Simulation summary

the reactant complex of the gas-phase reaction MoCl5 + B(OH)(OSiH3)2 → Mo(OB(OSiH3)2)Cl4 + HCl (doublet; second reactant: a molecular model of boron's hydroxyl; surface modeled: silica) was studied in PBE0-D3(BJ)//ωB97X-D3(BJ) (remark: not checked against measurements), where its H(298 K) − ΣH(free reactants, 298 K) equals -43.1 kJ/mol.